Calculated properties

We ran HSE06@PBE on the (100) surface of LiBeAs (P4/nmm) (film thickness 7.5 Å) and found that its ionization energy is 4.47 eV. When Au2InGa2 (P63/mmc) is calculated with DFT (PBEsol), the density of states within about 0.4 eV of the Fermi level is 0.336 states/eV per atom.